Simulation summary

rutile-structured TiO<sub>2</sub> with Ti-site co-substitution of 1 Sc and 1 P per 16-f.u. supercell, most stable configuration found, cell and ions fully relaxed, Cm symmetry, ideal rutile axes (a ≤ b)
functional: DFT (PBEsol)
remark: the same calculation in r2SCAN+rVV10 missed its lab check; functionals disagree on whether it's polar; the cell is polar, so this may be a frozen ferroelectric's response; undoped rutile TiO2 comes out much too soft
soft-mode frequency ω<sub>s</sub> in the a direction: 98 cm^-1
soft-mode wavenumber along b: 98 cm^-1
polar soft-mode frequency ω<sub>SM</sub> along c: 68 cm^-1
a-axis soft-mode contribution normalized to the a-axis ionic dielectric constant: 0.19
soft-mode fraction of the ionic dielectric constant along b: 0.19
fractional soft-mode contribution to ε<sub>ion</sub> along c: 0.30

monoclinic HfO<sub>2</sub>, H<sub>i</sub>–Ta<sub>Hf</sub> center, charge -1, spin 1/2, about C1 symmetry, nucleus: Hf with 7 O at 2.06 to 2.23 Å, 3.95 Å from the atom with the most spin
functional: HSE06 hybrid DFT
remark: hardly checked against measurements for such a metal; the isotropic part lacks core polarization
principal component of A(¹⁷⁷Hf) with the smallest absolute value: 6.02 MHz
¹⁷⁷Hf principal hyperfine coupling constant (middle by magnitude): 6.26 MHz
principal component of A(¹⁷⁷Hf) with the largest absolute value: 7.36 MHz